We ran r²SCAN on CrMnRh$_{6}$ in P$\bar{6}$m2, hexagonal and found that its EFG V$_{zz}$ (Cr) is -0.31 ×10²¹ V/m², its asymmetry parameter η of the Cr EFG tensor is 0.98, its magnitude of C$_{Q}$(Cr) is 1.14 MHz, its highest Cr NQR frequency is 0.654 MHz, its EFG V$_{zz}$ (Mn) is -0.45 ×10²¹ V/m² and its asymmetry parameter η of the Mn EFG tensor is 0.83. We ran r²SCAN on Sc$_{2}$GeP in Cmcm, orthorhombic and found that its EFG V$_{zz}$ (Ge) is -11.2 ×10²¹ V/m², its asymmetry parameter η of the Ge EFG tensor is 0.37, its magnitude of C$_{Q}$(Ge) is 53.0 MHz, its highest Ge NQR frequency is 8.73 MHz, its EFG V$_{zz}$ (P) is -2.19 ×10²¹ V/m² and its asymmetry parameter η of the P EFG tensor is 0.09. We ran r2SCAN+rVV10 on Cs$_{4}$NdAc$_{3}$S$_{8}$ in R$\bar{3}$m, rhombohedral and found that its EFG V$_{zz}$ (Ac) is 16.6 ×10²¹ V/m² and its asymmetry parameter η of the Ac EFG tensor is 0.21. When NiGeAsO$_{6}$ in P$\bar{3}$1c, trigonal is calculated with r2SCAN+U, the EFG V$_{zz}$ (O) is -7.95 ×10²¹ V/m², the asymmetry parameter η of the O EFG tensor is 0.81, the magnitude of C$_{Q}$(O) is 4.92 MHz and the highest O NQR frequency is 1.34 MHz. We ran r2SCAN+rVV10 on NbPd$_{2}$Se$_{3}$ in P2$_{1}$/m, monoclinic and found that its EFG V$_{zz}$ (Nb) is -2.73 ×10²¹ V/m², its asymmetry parameter η of the Nb EFG tensor is 0.90, its magnitude of C$_{Q}$(Nb) is 21.1 MHz and its highest Nb NQR frequency is 3.28 MHz. We ran r2SCAN+rVV10 on panichiite (ammonium hexachlorostannate(IV)) and found that its EFG V$_{zz}$ (N) is 0.00 ×10²¹ V/m², its EFG V$_{zz}$ (H) is 3.19 ×10²¹ V/m², its asymmetry parameter η of the H EFG tensor is 0.00, its magnitude of C$_{Q}$(H) is 0.220 MHz, its highest H NQR frequency is 0.165 MHz and its EFG V$_{zz}$ (Sn) is 0.00 ×10²¹ V/m². We ran r2SCAN+rVV10 on TlAuPaTe$_{4}$ in P2$_{1}$/m, monoclinic and found that its EFG V$_{zz}$ (Tl) is 9.12 ×10²¹ V/m² and its asymmetry parameter η of the Tl EFG tensor is 0.38. We ran r2SCAN+rVV10 on Na$_{4}$ThS$_{4}$ in C2/m, monoclinic and found that its EFG V$_{zz}$ (Th) is 16.9 ×10²¹ V/m², its asymmetry parameter η of the Th EFG tensor is 0.77, its magnitude of C$_{Q}$(Th) is 1268 MHz and its highest Th NQR frequency is 349 MHz. When C$_{9}$H$_{7}$FO$_{4}$ in P$\bar{1}$, triclinic is calculated with r2SCAN+rVV10, the EFG V$_{zz}$ (F) is 27.8 ×10²¹ V/m² and the asymmetry parameter η of the F EFG tensor is 0.24. When C$_{8}$H$_{6}$ClN$_{3}$O$_{2}$S$_{4}$ in P$\bar{1}$, triclinic is calculated with r2SCAN+rVV10, the EFG V$_{zz}$ (Cl) is 37.6 ×10²¹ V/m², the asymmetry parameter η of the Cl EFG tensor is 0.23, the magnitude of C$_{Q}$(Cl) is 74.4 MHz and the highest Cl NQR frequency is 37.5 MHz. We ran r²SCAN on NiRhGa$_{2}$ in P4/mmm, tetragonal and found that its EFG V$_{zz}$ (Ni) is -1.09 ×10²¹ V/m², its asymmetry parameter η of the Ni EFG tensor is 0.00, its magnitude of C$_{Q}$(Ni) is 4.25 MHz, its highest Ni NQR frequency is 2.13 MHz, its EFG V$_{zz}$ (Rh) is 1.74 ×10²¹ V/m² and its asymmetry parameter η of the Rh EFG tensor is 0.00. We ran r²SCAN on Cr2Cu3Sb4 in P63/mmc and found that its EFG V$_{zz}$ (Cu) is 2.48 ×10²¹ V/m², its asymmetry parameter η of the Cu EFG tensor is 0.73, its magnitude of C$_{Q}$(Cu) is 13.2 MHz and its highest Cu NQR frequency is 7.17 MHz. We ran r2SCAN+rVV10 on BaAg2GeSe4 in I222 and found that its EFG V$_{zz}$ (Ag) is -12.6 ×10²¹ V/m², its asymmetry parameter η of the Ag EFG tensor is 0.50, its EFG V$_{zz}$ (Ba) is -3.06 ×10²¹ V/m², its asymmetry parameter η of the Ba EFG tensor is 0.33, its magnitude of C$_{Q}$(Ba) is 17.5 MHz and its highest Ba NQR frequency is 8.88 MHz. When KNa$_{2}$TlF$_{6}$ in R3, rhombohedral is calculated with r²SCAN, the EFG V$_{zz}$ (K) is 1.75 ×10²¹ V/m², the asymmetry parameter η of the K EFG tensor is 0.00, the magnitude of C$_{Q}$(K) is 2.56 MHz, the highest K NQR frequency is 1.28 MHz, the EFG V$_{zz}$ (Tl) is 2.34 ×10²¹ V/m² and the asymmetry parameter η of the Tl EFG tensor is 0.00. We ran r²SCAN on TiSb$_{2}$ (titanium diantimonide) in Pnma, orthorhombic and found that its EFG V$_{zz}$ (Ti) is -2.62 ×10²¹ V/m², its asymmetry parameter η of the Ti EFG tensor is 0.27, its magnitude of C$_{Q}$(Ti) is 15.7 MHz and its highest Ti NQR frequency is 3.33 MHz. We ran r²SCAN on BaMgAu$_{5}$Si$_{2}$ in P4/mmm, tetragonal and found that its EFG V$_{zz}$ (Ba) is 2.95 ×10²¹ V/m², its asymmetry parameter η of the Ba EFG tensor is 0.00, its magnitude of C$_{Q}$(Ba) is 16.8 MHz, its highest Ba NQR frequency is 8.41 MHz, its EFG V$_{zz}$ (Mg) is 0.10 ×10²¹ V/m² and its asymmetry parameter η of the Mg EFG tensor is 0.00. We ran r²SCAN on Pt$_{3}$Al$_{2}$ in I4/mmm, tetragonal and found that its EFG V$_{zz}$ (Al) is 0.66 ×10²¹ V/m², its asymmetry parameter η of the Al EFG tensor is 0.00, its magnitude of C$_{Q}$(Al) is 2.35 MHz and its highest Al NQR frequency is 0.705 MHz. We ran r²SCAN on YPdPb in P-62m and found that its EFG V$_{zz}$ (Y) is -2.56 ×10²¹ V/m², its asymmetry parameter η of the Y EFG tensor is 0.17, its EFG V$_{zz}$ (Pb) is -20.7 ×10²¹ V/m² and its asymmetry parameter η of the Pb EFG tensor is 0.23. When TiV$_{5}$ in P$\bar{1}$, triclinic is calculated with r²SCAN, the EFG V$_{zz}$ (Ti) is 6.81 ×10²¹ V/m², the asymmetry parameter η of the Ti EFG tensor is 0.07, the magnitude of C$_{Q}$(Ti) is 40.6 MHz and the highest Ti NQR frequency is 8.71 MHz. When Pd$_{5}$Te in Cmmm, orthorhombic is calculated with r²SCAN, the EFG V$_{zz}$ (Te) is 3.59 ×10²¹ V/m² and the asymmetry parameter η of the Te EFG tensor is 0.44. We ran r²SCAN on Sr2NiAgAs2 in P-6m2 and found that its EFG V$_{zz}$ (Sr) is -1.75 ×10²¹ V/m², its asymmetry parameter η of the Sr EFG tensor is 0.00, its magnitude of C$_{Q}$(Sr) is 12.9 MHz, its highest Sr NQR frequency is 2.15 MHz, its EFG V$_{zz}$ (Ag) is 20.6 ×10²¹ V/m² and its asymmetry parameter η of the Ag EFG tensor is 0.00. We ran r2SCAN+rVV10 on C$_{21}$H$_{15}$NO$_{8}$ in P1, triclinic and found that its EFG V$_{zz}$ (N) is 2.14 ×10²¹ V/m², its asymmetry parameter η of the N EFG tensor is 0.08, its magnitude of C$_{Q}$(N) is 1.06 MHz and its highest N NQR frequency is 0.812 MHz. We ran r²SCAN on Mg$_{2}$Ag$_{9}$Zn in P4/mmm, tetragonal and found that its EFG V$_{zz}$ (Mg) is 0.06 ×10²¹ V/m², its asymmetry parameter η of the Mg EFG tensor is 0.00, its magnitude of C$_{Q}$(Mg) is 0.309 MHz, its highest Mg NQR frequency is 0.093 MHz, its EFG V$_{zz}$ (Zn) is -0.34 ×10²¹ V/m² and its asymmetry parameter η of the Zn EFG tensor is 0.00. When Y$_{3}$In$_{3}$TiTe$_{8}$ in R$\bar{3}$m, rhombohedral is calculated with r2SCAN+rVV10, the EFG V$_{zz}$ (Ti) is -4.80 ×10²¹ V/m², the asymmetry parameter η of the Ti EFG tensor is 0.64, the magnitude of C$_{Q}$(Ti) is 28.7 MHz and the highest Ti NQR frequency is 5.88 MHz. We ran r²SCAN on Na$_{2}$Pt(BO$_{3}$)$_{2}$ in R$\bar{3}$, rhombohedral and found that its EFG V$_{zz}$ (Na) is -0.53 ×10²¹ V/m², its asymmetry parameter η of the Na EFG tensor is 0.00, its magnitude of C$_{Q}$(Na) is 1.32 MHz, its highest Na NQR frequency is 0.661 MHz, its EFG V$_{zz}$ (B) is 2.79 ×10²¹ V/m² and its asymmetry parameter η of the B EFG tensor is 0.00. When Hf$_{2}$SnB in R$\bar{3}$m, rhombohedral is calculated with r²SCAN, the EFG V$_{zz}$ (Hf) is 8.36 ×10²¹ V/m², the asymmetry parameter η of the Hf EFG tensor is 0.00, the magnitude of C$_{Q}$(Hf) is 681 MHz, the highest Hf NQR frequency is 146 MHz, the EFG V$_{zz}$ (Sn) is -33.3 ×10²¹ V/m² and the asymmetry parameter η of the Sn EFG tensor is 0.00. When BaBiIO$_{6}$ in P312, trigonal is calculated with r²SCAN, the EFG V$_{zz}$ (O) is 14.0 ×10²¹ V/m², the asymmetry parameter η of the O EFG tensor is 0.26, the magnitude of C$_{Q}$(O) is 8.65 MHz and the highest O NQR frequency is 2.56 MHz. When KSm$_{2}$Sb$_{3}$Se$_{8}$ in Pnma, orthorhombic is calculated with r2SCAN+rVV10, the EFG V$_{zz}$ (K) is -0.49 ×10²¹ V/m², the asymmetry parameter η of the K EFG tensor is 0.96, the magnitude of C$_{Q}$(K) is 0.715 MHz and the highest K NQR frequency is 0.408 MHz. When YSc$_{2}$ZnO in P4/mmm, tetragonal is calculated with r²SCAN, the EFG V$_{zz}$ (Y) is -0.87 ×10²¹ V/m², the asymmetry parameter η of the Y EFG tensor is 0.00, the EFG V$_{zz}$ (Sc) is -2.52 ×10²¹ V/m², the asymmetry parameter η of the Sc EFG tensor is 0.10, the magnitude of C$_{Q}$(Sc) is 13.4 MHz and the highest Sc NQR frequency is 2.87 MHz. When ErCuW$_{2}$O$_{8}$ in P$\bar{1}$, triclinic is calculated with r²SCAN, the EFG V$_{zz}$ (Cu) is -8.69 ×10²¹ V/m², the asymmetry parameter η of the Cu EFG tensor is 0.35, the magnitude of C$_{Q}$(Cu) is 46.2 MHz, the highest Cu NQR frequency is 23.6 MHz, the EFG V$_{zz}$ (W) is 20.1 ×10²¹ V/m² and the asymmetry parameter η of the W EFG tensor is 0.73. When NaAlB14 in Imma is calculated with r²SCAN, the EFG V$_{zz}$ (Na) is 1.09 ×10²¹ V/m², the asymmetry parameter η of the Na EFG tensor is 0.28, the magnitude of C$_{Q}$(Na) is 2.75 MHz, the highest Na NQR frequency is 1.39 MHz, the EFG V$_{zz}$ (Al) is 4.93 ×10²¹ V/m² and the asymmetry parameter η of the Al EFG tensor is 0.91. When cesium tetrachloroplatinate in P4/mmm, No. 123 is calculated with r2SCAN+rVV10, the EFG V$_{zz}$ (Cs) is 5.19 ×10²¹ V/m², the asymmetry parameter η of the Cs EFG tensor is 0.99, the magnitude of C$_{Q}$(Cs) is 0.430 MHz, the highest Cs NQR frequency is 0.082 MHz, the EFG V$_{zz}$ (Cl) is 19.7 ×10²¹ V/m² and the asymmetry parameter η of the Cl EFG tensor is 0.17.